Computed values

formula  space group  case  functional  remark  result
Ru5VSc4  P4/mmm, no. 123  neutral Ru-on-vanadium antisite, calculated in a cell of 40 atoms  DFT-PBEsol  -  D(E) averaged from about 0.4 eV below to about 0.4 eV above EF 0.749 states/eV per atom
Ag3PdBa2Sb4  P-4m2, no. 115  neutral H interstitial, calculated in a cell of 30 atoms  DFT-PBEsol  doubtful  D(E) averaged from about 0.4 eV below to about 0.4 eV above EF 0.352 states/eV per atom
CrMo  Cmmm, no. 65  -  optB86b-vdW  -  D(E) averaged from about 0.2 eV below to about 0.2 eV above EF 0.779 states/eV per atom; average Fermi velocity 5.574 10⁵ m/s
Cd2BaCs2O4 (010)  C2/m, no. 12  5.9 Å slab  SevenNet-l3i5 (machine-learned potential)  -  γ_surf 0.36 J/m2
HgC4N2H4Br2 (100)  C2/m, no. 12  11.9 Å slab  DFT-PBEsol  -  electron affinity 3.95 eV
Sn2O3  -  Bi substituting for Sn (6-fold site) in a sheet, 1 in 12  r²SCAN+D3(BJ)-ATM  doubtful  electron affinity 5.58 eV
ordered InP0.25As0.75 (100)  Pmn2_1, no. 31  8.5 Å slab  DFT-HSE06  -  average nearest-neighbor distance ⟨dNN⟩ 2.588 Å; separation of the film's two opposite outermost atomic planes 7.061 Å; shortest nearest-neighbor distance 2.519 Å
Sn2CdPbTe2Se2  Pmmm, no. 47  -  DFT-PBEsol  -  crystallographic density Dx 7.109 g cm⁻³; average nearest-neighbor distance ⟨dNN⟩ 3.002 Å; lattice parameter a 4.310 Å; lattice constant b 6.095 Å; lattice parameter c 8.627 Å; avg. distance from Se to its 6 NNs 3.050 Å
Sn3Si3N8  Cc  -  MACE-MPA-0 (machine-learned potential)  -  ΔHf -0.41 eV atom⁻¹
SnIn4Te5 (110)  I4/mmm, no. 139  12.4 Å slab  r²SCAN+SOC  -  E_vac − EF 4.37 eV
Ni2Mo (10-11)  P6/mmm, no. 191  10.2 Å slab  DFT-r2SCAN  -  average nearest-neighbor distance ⟨dNN⟩ 2.395 Å; separation of the film's two opposite outermost atomic planes 8.713 Å; shortest nearest-neighbor distance 2.334 Å
trinickel silicide  Pm-3m, no. 221  Mg replacing Ni, 1-in-24 replacement  DFT-PBEsol  -  D(E) averaged from about 0.4 eV below to about 0.4 eV above EF 0.489 states/eV per atom
TiSc4As5 (100)  I4/m, no. 87  8.4 Å slab  DFT-PBEsol  -  E_vac − EF 4.10 eV
SnZnSeTe  -  sheet  DFT-r2SCAN  -  calculated largest energy gap near the Fermi level 1.666 eV; calculated electronic gap between occupied and empty levels 1.666 eV
Zr2PdAu  P4/mmm  -  DFT-PBEsol  -  D(E) averaged from about 0.4 eV below to about 0.4 eV above EF 0.973 states/eV per atom
CrSrF5  C2/c, no. 15  -  r²SCAN+rVV10  -  largest local spin magnetic moment μ_spin 2.515 μ_B
half-Heusler RuHfSb (110)  -  4.4 Å slab  r²SCAN+SOC  -  γ_surf 1.54 J/m2
orthorhombic iron tetraboride  -  Ni replacing Fe, 1-in-8 replacement  PET-OMat-S (machine-learned potential)  -  ΔE_sub 1.42 eV
Cu3TeS3F  R3m, no. 160  neutral S vacancy, 32-site supercell, all Δμ = 0 relative to the elemental phases  DFT-HSE06  doubtful: it includes the strain energy of another functional's geometry  energy of formation 1.45 eV
SrRhPF  P4/nmm  Ir substituting for Rh, 1 in 8  vdW-DF3-opt1  -  D(E) averaged from about 0.4 eV below to about 0.4 eV above EF 0.461 states/eV per atom
Ba4SbBr5 (110)  C2/m, no. 12  9.5 Å slab  DFT-PBEsol  -  γ_surf 0.26 J/m2
Au4NpLaGe4  Cmmm, no. 65  -  DFT-r2SCAN  -  volume per atom 20.4 Å³/atom
ordered Ta2.5Nb0.5Rh  P-4m2, no. 115  Ti replacing Nb, 1-in-4 replacement  DFT-r2SCAN  -  D(E) averaged from about 0.4 eV below to about 0.4 eV above EF 0.600 states/eV per atom
PdCo3 (100)  I4/mmm, no. 139  5.4 Å slab  DFT-r2SCAN  -  E_vac − EF 4.53 eV